Computed values

r²SCAN+rVV10 run on monoclinic Au(AsF6)F (P21/c), Au-197 Mossbauer data finished: quadrupole splitting (QS) at the Au site = -2.30 mm/s, Au-site Vzz = -20.9 ×10²¹ V/m², gold electric field gradient (EFG) asymmetry parameter = 0.47
DFT (r2SCAN) run on trigonal Pt2AuTe3 (P-3m1), Au-197 Mossbauer data finished: quadrupole splitting (QS) at the Au site = -0.43 mm/s, Au-site Vzz = -4.01 ×10²¹ V/m², gold electric field gradient (EFG) asymmetry parameter = 0.00
DFT (r2SCAN) run on tetragonal MnFe2AuN (P4/mmm), Au-197 Mossbauer data finished: quadrupole splitting (QS) at the Au site = -0.09 mm/s, Au-site Vzz = -0.86 ×10²¹ V/m², gold electric field gradient (EFG) asymmetry parameter = 0.00
DFT (r2SCAN) run on tetragonal TiNiIr2 (P4/mmm), Ir-193 Mossbauer data finished: quadrupole splitting (QS) at the Ir site = 2.13 mm/s, Ir-site Vzz = 13.7 ×10²¹ V/m², iridium electric field gradient (EFG) asymmetry parameter = 0.19